* the reaction 2 Zn(C2H5)2(g) + MoO2F2(g) → Mo(s) + 2 Zn(C2H5)F(g) + C2H4(g) + 2 CO(g) + 3 H2(g): rev-vdW-DF2 (remark: this method missed its lab check, putting depositions too far uphill) electronic energy change of the reaction, ΔE 4.32 eV, Gibbs free energy of reaction at 200 °C and 1 bar partial pressure of each gas 0.48 eV, Gibbs free energy of reaction at 300 °C and 1 bar partial pressure of each gas -0.18 eV, Gibbs free energy of reaction at 400 °C and 1 bar partial pressure of each gas -0.84 eV
* reaction Ru(PhEt)(chd)(g) + 4 N2H4(g) → Ru(s) + C6H6(g) + 8 HCN(g) + 10 H2(g), PhEt: ethylbenzene, chd: 1,3-cyclohexadiene: rev-vdW-DF2 (remark: this method missed its lab check, putting depositions too far uphill) electronic energy change of the reaction, ΔE 9.61 eV, Gibbs free energy of reaction at 200 °C and 1 bar partial pressure of each gas -2.57 eV, Gibbs free energy of reaction at 300 °C and 1 bar partial pressure of each gas -4.53 eV, Gibbs free energy of reaction at 400 °C and 1 bar partial pressure of each gas -6.53 eV
* reaction IrCp(CO)2(g) + 5 (CH3)2NNH2(g) → Ir(s) + 5 CH3NCH2(g) + 5 HCN(g) + 2 CO(g) + 15/2 H2(g): rev-vdW-DF2 (remark: this method missed its lab check, putting depositions too far uphill) electronic energy change of the reaction, ΔE 9.80 eV, Gibbs free energy of reaction at 200 °C and 1 bar partial pressure of each gas -1.96 eV, Gibbs free energy of reaction at 300 °C and 1 bar partial pressure of each gas -3.92 eV, Gibbs free energy of reaction at 400 °C and 1 bar partial pressure of each gas -5.90 eV
* deposition of MoSi2(s) from MoBr4(g) and 4 SiH3CH3(g), releasing 2 SiBr2(g), 6 H2(g) and 4 CH3(g): optB88-vdW//rev-vdW-DF2 (remark: this method missed its lab check, putting depositions too far uphill) electronic energy change of the reaction, ΔE 7.93 eV, Gibbs free energy of reaction at 200 °C and 1 bar partial pressure of each gas 3.06 eV, Gibbs free energy of reaction at 300 °C and 1 bar partial pressure of each gas 2.20 eV, Gibbs free energy of reaction at 400 °C and 1 bar partial pressure of each gas 1.32 eV